{"formula": "beta-SiC", "case": "Ru_Si defect, neutral, 1e20 defects/cm³", "xc": "PBEsol (partly with r²SCAN force constants) + T-matrix and Boltzmann transport", "remark": "the same calculation in r2SCAN missed its lab check; may not be converged in the phonon mesh; from a small supercell, whose images affect the defect strongly", "lattice thermal conductivity at 300 K with defect scattering from the mass difference only [W/m-K]": 208, "κ_L (300 K, defect IFC perturbation only) [W/m-K]": 324}
{"formula": "non-crystalline Si3N4 with 4.3 surface NH2 and 4.3 surface NH per square nanometer", "case": "tricarbonyl(cycloheptatriene)molybdenum adsorbed on a full inhibitor layer of acetic acid (bound by AcOH + NH2* → C2H3O2* + NH3; 4.3 per nm²), less one molecule per cell,, 1.16 nm² cell, gas at 10 Pa", "xc": "transition-state theory on rev-vdW-DF2//r²SCAN+rVV10", "remark": "not checked against measurements; one patch of a glass that a learned potential made; the slab has a lower form; with estimated vibrations", "common logarithm of the fraction of sites occupied by the intact molecule at equilibrium at 250 °C, disregarding reactions": -7.7}
{"formula": "c-BN", "case": "Mg_i defect, in the lowest form on its migration path", "xc": "r²SCAN", "remark": "not checked against measurements", "one third of the trace of the isotropic elastic dipole tensor, Tr(P)/3, in the +2 charge state with the Fermi energy at the valence-band edge (positive if the defect expands the lattice) [eV]": 34.3}
{"formula": "a free-standing (011) film of 8 cation layers cut from polar orthorhombic (Pca21) HfO2", "case": "polar axis c, with 2 H2O taken up on each face and 1 × (H⁺ taken off on the positive face and H⁺ added on the negative face) per 37 Å² cell", "xc": "r²SCAN+rVV10", "remark": "not checked against measurements", "effective coordination number in cation layer 7, counted from the positively polarized surface": 6.7, "effective coordination number in cation layer 8, counted from the positively polarized surface": 6.2}
{"formula": "rutile TiO2 supercell (16 formula units) containing 1 oxygen vacancy and 2 Al substituting for Ti", "case": "lowest arrangement found, (101) film strained 50% of the way to the lattice of SnO2, space group P1, the ideal rutile cell's axes", "xc": "LDA", "remark": "not checked against measurements; the rutile cell can't hold a distortion that may lower it; for one orientation of the dopants; undoped rutile TiO2 comes out much too soft; includes local shifts around the defects", "mean Ti polar displacement ⟨u_a⟩ [Å]": 0.018, "avg. Ti polar shift ∥ b [Å]": 0.025, "average polar displacement of Ti along c [Å]": 0.042}
{"formula": "cation-codoped polar orthorhombic ZrO2 containing Sr (3.12% of cation sites) and Ta (6.25% of cation sites)", "case": "stress-free, one quasi-random Zr29Ta2SrO64 cell, single domain, axis 1 the long one and 3 along the polarization as counted from fluorite", "xc": "PBEsol", "remark": "not checked against measurements", "elastic modulus C44 [GPa]": 79, "elastic modulus C55 [GPa]": 81, "elastic modulus C66 [GPa]": 117}
{"formula": "CH3CC adsorbate on Al3Ti(110), Al-terminated", "xc": "rev-vdW-DF2", "remark": "this method missed its lab check", "ΔE_form (ref. CH4(g) and H2(g)) [eV]": 3.46}
{"formula": "gas-phase reaction HfCl2(OH)2 → HfCl(OH)2 + Cl", "xc": "a collision-limit estimate on r²SCAN-D4//PBE0-D3(BJ)", "remark": "not checked against measurements", "upper bound on log10(k∞/s⁻¹) at 200 °C": -39.7, "upper bound on log10(k∞/s⁻¹) at 300 °C": -29.9, "upper bound on log10(k∞/s⁻¹) at 400 °C": -23.0}